According to r2SCAN on HSE06 geometries, S on N's site next to a vacancy of N in wurtzite GaN in P63mc (charge +1, spin 1/2, about C1 symmetry, nucleus: Ga with 4 N at 1.94 to 1.95 Å, 3.16 Å from the atom with the most spin) (remark: the isotropic part lacks core polarization; in a test radical the isotropic part was over 25% off the all-electron value) has a ⁶⁹Ga isotropic hyperfine coupling of 59.6 MHz and a Ga-69 dipolar hyperfine constant A_dip (A∥ = A_iso + 2A_dip) of 4.26 MHz.
At the PBEsol level, Ca/Sn co-doped rocksalt AlN with 25% Ca and 25% Sn on the cation sites (fully relaxed, single Al24Ca12Sn12N48 SQS) (remark: the same calculation in r2SCAN+rVV10 missed its lab check) shows an energy relative to the wurtzite phase of 156.2 meV per formula unit.
According to r2SCAN, an extra Ni atom in amorphous SiO2 with one OH group to six Si (charge +1, mean over cells) (remark: the glass is a bond-switching model) has a Bader charge of Ni at the transition state of migration of 0.76 e, a total magnetic moment at the transition state of migration of 1 μB, a first-neighbor distance of Ni at the saddle point for migration of 2.02 Å and a transition-state strain energy of the glass matrix for migration of 0.74 eV.
At the CCSD(T)//ωB97X-D3(BJ) level, the gas-phase ligand exchange Al(CH3CH(CH3)O)(CH3)2 + SiCl(CH3)3 → Al(CH3CH(CH3)O)(CH3)Cl + Si(CH3)4 (remark: not checked against measurements) shows a ΔH of reaction at 298 K of -55.9 kJ/mol.
According to HISS, Sn on Si's site next to Zn on Si's site in diamond cubic Si in Fd-3m (net spin 1 μB at charge -1 and 0 μB at charge -2) (remark: such barriers missed their lab check, and real ones can be far lower) has a ΔEb for electron capture, q = -1 (classical, from potential energy curves along the configuration coordinate) of 0.03 eV, an electron capture barrier from Marcus theory (initial charge state -1) of 0.03 eV and a non-radiative hole-capture barrier by Marcus theory, starting from charge state -2 of 1.42 eV.
According to ωB97M-V/SMD//B3LYP-D4 with 12 explicit outer waters plus a DLPNO-CCSD(T) correction found without them, the aqueous-phase ligand exchange equilibrium [Rh(H2O)6]³⁺ + C2H3N3 ⇄ [Rh(C2H3N3)(H2O)5]³⁺ + H2O (ligand, in any protonation state: 1,2,4-triazole) (remark: the same calculation in ωB97M-V/SMD missed its lab check; the method's mean absolute error on like measurements is 2.3 log units) has a log10 of the stability constant at 25 °C of 11.2.
According to HSE06, the Ru_i defect in 4H-CSi (4H polytype, charge -1, spin 1/2, about C1 symmetry, nucleus: Si with 4 C at 1.76 to 1.90 Å, 3.81 Å from the atom with the most spin) (remark: the isotropic part lacks core polarization) has a ²⁹Si principal hyperfine coupling constant (smallest in magnitude) of -30.5 MHz, a ²⁹Si principal hyperfine coupling constant (intermediate in magnitude) of -30.5 MHz and a silicon-29 hyperfine interaction along the principal axis of strongest coupling of -36.5 MHz.
According to r2SCAN ΔSCF on r2SCAN+rVV10 geometries, a C atom (in C2H3O2; bonded to 3 H and C) of reacted acetic acid (split into C2H3O2 (on La) and H (on O)) on hydroxylated hexagonal La2O3(0001) (10.0 OH/nm²) (adsorbate coverage of 0.83 per nm²) (remark: not checked against measurements; one of several forms of this termination; the surface is metastable, as it has a lower form; other products may be lower; a little less sure, as it converged slowly) has a chemical shift ΔEb of the carbon 1s binding energy relative to carbon bonded to 3 hydrogen atoms and to carbon in AcOH vapour of -2.16 eV and a C 1s final-state shift vs. C with 3 H and one C as nearest neighbors in AcOH vapor of -1.24 eV.
According to ωB97M-V//ωB97X-D3(BJ), gaseous BMe(tBu) (name: (tert-butyl)(methyl)boron) (remark: not checked against measurements) has an ionization energy (adiabatic) of 5.64 eV.
According to rev-vdW-DF2, the band of the rock of CH3 bonded to N (mixed with the rock of CH3 bonded to C; the higher in wavenumber of 2 such; 2 modes per cell) at the reacting site before the step (O)2Hf(NEtMe)2* + H2O → (O)2Hf(NEtMe)(OH)* + HNEtMe (earlier: Hf(NEtMe)4 binds at O-H and loses NEtMe as HNEtMe, then the grafted group loses NEtMe as HNEtMe to another O-H) on amorphous SiO2 with 4.1 OH/nm² (supercell cross-section 1.5 nm²) (remark: such values missed their lab check in r2SCAN+rVV10; one small patch, and a learned potential made the glass) has an intensity-weighted band centre (harmonic) of 1199 cm^-1.
According to r2SCAN+rVV10, a B atom (bonded to 3 F, and to N of the surface) of intact adsorbed BF3 on TiN(111), with a full layer of NH in the places of the next N (coverage 1.08 per nm²) (remark: an idealized termination) has a min. B-F bond distance of 1.40 Å, a distance from B to its farthest bonded F neighbor of 1.41 Å, a B(adsorbate)-N(surface) bond distance of 1.59 Å and a z coordinate relative to the highest non-hydrogen atom of the slab without adsorbate of 1.8 Å.
According to LAK on r2SCAN geometries, BAs (F-43m) with Te on 3.12% of the As sites (1.1×10²¹ cm⁻³) (periodic array of neutral dopants, at the undoped r2SCAN lattice, no spin-orbit coupling) (remark: the same calculation in HSE06 missed its lab check) has a Fermi level relative to the valence band maximum of 1.949 eV, an optical effective mass of electrons m*_opt of 0.383 mₑ and an unscreened plasma energy ħω_p of 2.03 eV.
According to r2SCAN ΔSCF on r2SCAN+rVV10 geometries, a surface Hf atom (bonded to 4 O and 2 H; 0.8 Å below the adsorbate-free surface's top heavy atom) beside reacted SiHMe3 (split into C3H9Si (on Hf and O) and H (on Hf)) on bare monoclinic HfO2(001) (coverage 0.95 per nm²) (remark: its lab check passed, but had no case like this; the surface is metastable, as it has a lower form; its calibration, in a metal, may not carry over; other products may be lower; less sure for a transition metal in a compound) has a binding energy Eb of the hafnium 4f7/2 level with respect to the vacuum level of the surface without adsorbates (calibrated to one measured line) of 22.09 eV.
According to ωB97M-V//r2SCAN+rVV10, the reaction Al(CH3)3(g) → Al(CH3)2* + CH3* (dissociative adsorption; Al(CH3)2 goes to the N atom and CH3 to the Al atom) at two top atoms that face each other across a trough (bare Al and bare N) on clean (10-10) face of AlN (periodic surface cell, 1.23 nm²) (remark: not checked against measurements) has a ΔE_ads before reaction (negative if bound) of -3.06 eV and an E_rxn (product vs. separated reactants) of -3.40 eV.
At the LDA on r2SCAN+rVV10 geometries level, a free-standing (001) film of 6 cation layers cut from tetragonal (P42/nmc) Hf0.5Zr0.5O2 (indexed on a 3.6 × 3.6 × 5.2 Å cell, Hf and Zr in alternate planes, with 1 × (O added as a peroxide) on each face per 26 Å² cell) (remark: not checked against measurements; the bare film is only metastable; it may have no barrier to the lower form; only metastable) shows a surface peroxide formation energy E_f per extra O atom (bare slab reference, O2 reservoir, negative if favorable) of -0.423 eV.
According to RPBE on rescaled r2SCAN geometries, a single F atom inserted into amorphous Ta36Si14N50 (single periodic cell, energetically preferred site, surrounded by Ta at 2.14 Å, Ta at 2.21 Å, N at 2.57 Å, static energies without ZPE) (remark: not checked against measurements; a most stable site has a host atom moved to another place, and a lower one may have been missed; a learned potential made the glass) has an E_sol (most stable site, per atom, vs. F2 gas) of -3.70 eV.